Computed values

With CCSD(T)//ωB97X-D3(BJ), we obtain for the gas-phase ion-pair formation e⁻ + SiH(NEt2) → Si(NEt2)⁺ + H⁻ + e⁻ (remark: not checked against measurements) a thermochemical reaction threshold ΔE(0 K) of 8.62 eV.
Calculations on the gas-phase dissociative electron attachment e⁻ + InMe3(PH3) → InMe3⁻ + PH3 with B2GP-PLYP-D3(BJ)//ωB97X-D3(BJ) (remark: not checked against measurements) yield a thermochemical reaction threshold ΔE(0 K) of 0.16 eV.
Calculations on the reaction Ta(NH2)4(g) + e⁻ → Ta(NH2)3⁺(g) + NH2(g) + 2e⁻ with r2SCAN-D4//ωB97X-D3(BJ) (remark: not checked against measurements) yield a thermochemical reaction threshold ΔE(0 K) of 9.27 eV.
With PBE0-D3(BJ)//ωB97X-D3(BJ), we obtain for Ir⁻ formation via the gas-phase ion-pair process Ir(C2H4) + e → Ir⁻ + C2H4⁺ + e (remark: not checked against measurements) a thermochemical reaction threshold ΔE(0 K) of 10.84 eV.
With B2GP-PLYP-D3(BJ)//ωB97X-D3(BJ), we obtain for the reaction WCl3(OH)(g) + e⁻ → WCl2(OH)⁻(g) + Cl(g) (remark: not checked against measurements; a ground state's spin is unsure) a thermochemical reaction threshold ΔE(0 K) of 2.52 eV.
With r2SCAN-D4//ωB97X-D3(BJ), we obtain for gas-phase AsH3⁺ formation via e⁻ + BCl2(AsH3) → BCl2 + AsH3⁺ + 2e⁻ (remark: not checked against measurements) a thermochemical reaction threshold ΔE(0 K) of 10.18 eV.
Calculations on the dissociative attachment process e + RuF2(CO) → F⁻ + RuF(CO) in the gas phase with CCSD(T)//ωB97X-D3(BJ) (remark: not checked against measurements) yield a thermochemical reaction threshold ΔE(0 K) of 0.87 eV.
Calculations on the gas-phase dissociative electron attachment e⁻ + SiEt2Cl2 → SiEtCl2⁻ + C2H5 with B2GP-PLYP-D3(BJ)//ωB97X-D3(BJ) (remark: not checked against measurements) yield a thermochemical reaction threshold ΔE(0 K) of 1.62 eV.
Calculations on the gas-phase dissociative electron attachment e⁻ + nPr → C3H6 + H⁻ (parent molecule: propyl radical) with B2GP-PLYP-D3(BJ)//ωB97X-D3(BJ) (remark: not checked against measurements) yield a thermochemical reaction threshold ΔE(0 K) of 0.86 eV.
Calculations on the gas-phase dissociative ionization e⁻ + AsMe2(iPr) → AsMe2 + iPr⁺ + 2 e⁻ with B2GP-PLYP-D3(BJ)//ωB97X-D3(BJ) (remark: not checked against measurements) yield a thermochemical reaction threshold ΔE(0 K) of 9.83 eV.
With r2SCAN-D4//ωB97X-D3(BJ), we obtain for the reaction SiCl3(NH3)(g) + e⁻ → SiCl3⁺(g) + NH3(g) + 2e⁻ (remark: not checked against measurements) a thermochemical reaction threshold ΔE(0 K) of 8.33 eV.
Calculations on the gas-phase dissociative ionization e⁻ + InH3(OMe2) → InH2(OMe2) + H⁺ + 2 e⁻ with B2GP-PLYP-D3(BJ)//ωB97X-D3(BJ) (remark: not checked against measurements) yield a thermochemical reaction threshold ΔE(0 K) of 16.63 eV.
With B2GP-PLYP-D3(BJ)//ωB97X-D3(BJ), we obtain for the gas-phase dissociative ionization e⁻ + Al(OiPr) → Al + OiPr⁺ (rearranged) + 2 e⁻ (remark: not checked against measurements) a thermochemical reaction threshold ΔE(0 K) of 10.73 eV.
With r2SCAN-D4//ωB97X-D3(BJ), we obtain for the gas-phase ion-pair formation e⁻ + SiMe2Br2 → SiMe2Br⁺ + Br⁻ + e⁻ (remark: not checked against measurements) a thermochemical reaction threshold ΔE(0 K) of 7.51 eV.
With r2SCAN-D4//ωB97X-D3(BJ), we obtain for the gas-phase dissociative electron attachment e⁻ + BMe2(OAc) → BMe2⁻ + OAc (remark: not checked against measurements) a thermochemical reaction threshold ΔE(0 K) of 5.38 eV.
With PBE0-D3(BJ)//ωB97X-D3(BJ), we obtain for the gas-phase dissociative electron attachment e⁻ + PH2(SMe) → PH2⁻ + SMe (remark: not checked against measurements) a thermochemical reaction threshold ΔE(0 K) of 1.55 eV.
With PBE0-D3(BJ)//ωB97X-D3(BJ), we obtain for the gas-phase dissociative electron attachment e⁻ + AsH2(SiMe3) → AsH2⁻ + SiMe3 (remark: not checked against measurements) a thermochemical reaction threshold ΔE(0 K) of 1.74 eV.
Calculations on the dissociative attachment process e + WF2Cl2 → Cl⁻ + WF2Cl in the gas phase with CCSD(T)//ωB97X-D3(BJ) (remark: not checked against measurements) yield a thermochemical reaction threshold ΔE(0 K) of 0.10 eV.
Calculations on the gas-phase dissociative electron attachment e⁻ + RuBr3 → RuBr2⁻ + Br with B2GP-PLYP-D3(BJ)//ωB97X-D3(BJ) (remark: not checked against measurements) yield a thermochemical reaction threshold ΔE(0 K) of -0.70 eV.
Calculations on the electron-induced heterolytic cleavage CHFClI → CHClI⁺ + F⁻ in the gas phase with ωB97M-V//ωB97X-D3(BJ) (remark: not checked against measurements) yield a thermochemical reaction threshold ΔE(0 K) of 9.22 eV.
Calculations on the gas-phase dissociative electron attachment e⁻ + 2-C5F8 → CF3CF2CCCF2 + F⁻ (parent molecule: octafluoro-2-pentyne) with ωB97M-V//ωB97X-D3(BJ) (remark: not checked against measurements) yield a thermochemical reaction threshold ΔE(0 K) of 1.54 eV.
With r2SCAN-D4//ωB97X-D3(BJ), we obtain for the gas-phase dissociative electron attachment e⁻ + IrCl3 → IrCl2⁻ + Cl (remark: not checked against measurements) a thermochemical reaction threshold ΔE(0 K) of -0.15 eV.
With B2GP-PLYP-D3(BJ)//ωB97X-D3(BJ), we obtain for the gas-phase DI channel e⁻ + WH2Cl4 → 2e⁻ + WH2Cl3⁺ + Cl (remark: not checked against measurements) a thermochemical reaction threshold ΔE(0 K) of 10.91 eV.
Calculations on the gas-phase dissociative electron attachment e⁻ + VO2Cl → VO2⁻ + Cl with PBE0-D3(BJ)//ωB97X-D3(BJ) (remark: not checked against measurements) yield a thermochemical reaction threshold ΔE(0 K) of 2.18 eV.